Simulation summary

compound; space group; system; method; remark; result
baddeleyite (ZrO2); -; nitrogen at an interstitial site, net magnetization 1 μB (q = +4), 0 μB (q = +3), metastable geometry for q = +4; HISS; "one charge is never the lowest (negative U); such values missed their lab check"; "effective phonon energy ħΩ in charge state +4, along the +4/+3 configuration coordinate 35 meV; Franck–Condon relaxation energy in charge state +3 after a vertical transition from charge state +4 1.47 eV; Huang–Rhys factor for lattice relaxation after the charge-state change +4 → +3, evaluated in charge state +3 35; effective phonon energy ħΩ in charge state +3, along the +4/+3 configuration coordinate 37 meV; photoluminescence linewidth at 0 K for recombination of a conduction-band electron with the defect in charge state +4 0.60 eV"
zinc blende GaAs; No. 216; vacancy-silicon pair (V_{As}–Si_{As}), overall spin moment 1 μB when the defect charge is +1, 0 μB when it is 0; HISS; "one charge is never the lowest (negative U); one vibration describes it poorly; such values missed their lab check"; "effective phonon energy ħΩ in charge state +1, along the +1/0 configuration coordinate 11 meV; Huang–Rhys factor for lattice relaxation after the charge-state change +1 → 0, evaluated in charge state 0 54; effective phonon energy ħΩ in charge state 0, along the +1/0 configuration coordinate 11 meV; photoluminescence linewidth at 0 K for recombination of a conduction-band electron with the defect in charge state +1 0.13 eV"
MgO; Fm-3m; Rh on Mg's site, net spin 1 μB at charge +2 and 0 μB at charge +1; r2SCAN; such values missed their lab check; "effective phonon energy ħΩ in charge state +2, along the +2/+1 configuration coordinate 71 meV; Franck–Condon relaxation energy in charge state +1 after a vertical transition from charge state +2 0.97 eV; Huang–Rhys factor for lattice relaxation after the charge-state change +2 → +1, evaluated in charge state +1 12; effective phonon energy ħΩ in charge state +1, along the +2/+1 configuration coordinate 73 meV; photoluminescence linewidth at 0 K for recombination of a conduction-band electron with the defect in charge state +2 0.67 eV"
HfZrO4; Pc; Al on Zr's site, net spin 2 μB at charge +1 and 1 μB at charge 0; r2SCAN; "the same atoms are lower as another defect; one charge would lose its carrier to a band; such values missed their lab check"; "effective phonon energy ħΩ in charge state +1, along the +1/0 configuration coordinate 22 meV; Franck–Condon relaxation energy in charge state 0 after a vertical transition from charge state +1 0.96 eV; Huang–Rhys factor for lattice relaxation after the charge-state change +1 → 0, evaluated in charge state 0 25; effective phonon energy ħΩ in charge state 0, along the +1/0 configuration coordinate 31 meV; photoluminescence linewidth at 0 K for recombination of a conduction-band electron with the defect in charge state +1 0.52 eV"
rutile SnO2; No. 136; magnesium atom occupying a tin lattice site, overall spin moment 1 μB when the defect charge is -1, 0 μB when it is -2; r2SCAN; such values missed their lab check; "effective phonon energy ħΩ in charge state -1, along the -1/-2 configuration coordinate 33 meV; Franck–Condon relaxation energy in charge state -2 after a vertical transition from charge state -1 0.41 eV; Huang–Rhys factor for lattice relaxation after the charge-state change -1 → -2, evaluated in charge state -2 6.8; effective phonon energy ħΩ in charge state -2, along the -1/-2 configuration coordinate 40 meV; photoluminescence linewidth at 0 K for recombination of a conduction-band electron with the defect in charge state -1 0.39 eV"
β-Si3N4; P63/m; C on Si's site next to Ti on Si's site, net spin 1 μB at charge +1 and 0 μB at charge 0, in a metastable form at charge +1; HSE06; such values missed their lab check; "effective phonon energy ħΩ in charge state +1, along the +1/0 configuration coordinate 53 meV; Franck–Condon relaxation energy in charge state 0 after a vertical transition from charge state +1 0.81 eV; Huang–Rhys factor for lattice relaxation after the charge-state change +1 → 0, evaluated in charge state 0 11; effective phonon energy ħΩ in charge state 0, along the +1/0 configuration coordinate 62 meV; photoluminescence linewidth at 0 K for recombination of a conduction-band electron with the defect in charge state +1 0.61 eV"
alpha-quartz SiO2; No. 154; fluorine-nitrogen pair (F_{i}–N_{O}), overall spin moment 1 μB when the defect charge is +1, 0 μB when it is 0; r2SCAN; such values missed their lab check; "effective phonon energy ħΩ in charge state +1, along the +1/0 configuration coordinate 46 meV; Franck–Condon relaxation energy in charge state 0 after a vertical transition from charge state +1 1.48 eV; Huang–Rhys factor for lattice relaxation after the charge-state change +1 → 0, evaluated in charge state 0 24; effective phonon energy ħΩ in charge state 0, along the +1/0 configuration coordinate 55 meV; photoluminescence linewidth at 0 K for recombination of a conduction-band electron with the defect in charge state +1 0.76 eV"
zinc blende CdTe; No. 216; ruthenium atom occupying a cadmium lattice site, net magnetization 3 μB (q = +1), 4 μB (q = 0), metastable geometry for q = +1; r2SCAN; "a lower electronic state was found; such values missed their lab check"; "effective phonon energy ħΩ in charge state +1, along the +1/0 configuration coordinate 6 meV; Franck–Condon relaxation energy in charge state 0 after a vertical transition from charge state +1 0.23 eV; Huang–Rhys factor for lattice relaxation after the charge-state change +1 → 0, evaluated in charge state 0 28; effective phonon energy ħΩ in charge state 0, along the +1/0 configuration coordinate 7 meV; photoluminescence linewidth at 0 K for recombination of a conduction-band electron with the defect in charge state +1 0.12 eV"
monoclinic HfO2; P21/c; Ba on Hf's site next to Ta on Hf's site, net spin 1 μB at charge +2 and 0 μB at charge +1; HSE06; such values missed their lab check; "effective phonon energy ħΩ in charge state +2, along the +2/+1 configuration coordinate 25 meV; Franck–Condon relaxation energy in charge state +1 after a vertical transition from charge state +2 1.52 eV; Huang–Rhys factor for lattice relaxation after the charge-state change +2 → +1, evaluated in charge state +1 46; effective phonon energy ħΩ in charge state +1, along the +2/+1 configuration coordinate 29 meV; photoluminescence linewidth at 0 K for recombination of a conduction-band electron with the defect in charge state +2 0.59 eV"
bixbyite In2O3; -; oxygen-hydrogen pair (O_{i}–H_{i}), net magnetization 1 μB (q = +2), 0 μB (q = +1), metastable geometry for q = +2; HISS; "the pair isn't bound at some charges; such values missed their lab check"; "effective phonon energy ħΩ in charge state +2, along the +2/+1 configuration coordinate 34 meV; Franck–Condon relaxation energy in charge state +1 after a vertical transition from charge state +2 1.76 eV; Huang–Rhys factor for lattice relaxation after the charge-state change +2 → +1, evaluated in charge state +1 39; effective phonon energy ħΩ in charge state +1, along the +2/+1 configuration coordinate 43 meV; photoluminescence linewidth at 0 K for recombination of a conduction-band electron with the defect in charge state +2 0.56 eV"
zircon-type HfSiO4; -; scandium atom occupying a hafnium lattice site, overall spin moment 2 μB when the defect charge is +1, 1 μB when it is 0; HISS; "the same atoms are lower as another defect; such values missed their lab check"; "effective phonon energy ħΩ in charge state +1, along the +1/0 configuration coordinate 35 meV; Franck–Condon relaxation energy in charge state 0 after a vertical transition from charge state +1 1.55 eV; Huang–Rhys factor for lattice relaxation after the charge-state change +1 → 0, evaluated in charge state 0 34; effective phonon energy ħΩ in charge state 0, along the +1/0 configuration coordinate 40 meV; photoluminescence linewidth at 0 K for recombination of a conduction-band electron with the defect in charge state +1 0.60 eV"
anatase TiO2; I41/amd; Al on Ti's site, net spin 1 μB at charge 0 and 0 μB at charge -1; HSE06; "the same atoms are lower as another defect; such values missed their lab check"; "effective phonon energy ħΩ in charge state 0, along the 0/-1 configuration coordinate 42 meV; Franck–Condon relaxation energy in charge state -1 after a vertical transition from charge state 0 1.57 eV; Huang–Rhys factor for lattice relaxation after the charge-state change 0 → -1, evaluated in charge state -1 28; effective phonon energy ħΩ in charge state -1, along the 0/-1 configuration coordinate 52 meV; photoluminescence linewidth at 0 K for recombination of a conduction-band electron with the defect in charge state 0 0.67 eV"